First-principles data

Within HSE06, SrAuP(100) surface (space group I41md, tetragonal) (t_film = 10.7 Å) (remark: doubtful: this k-mesh is coarse for a metal) is found to have an electron work function of 3.29 eV.

CsGeSbBr6(11-20) surface (space group P312, trigonal) (t_film = 10.8 Å) was studied in HSEsol, where its VBM depth below vacuum equals 6.76 eV.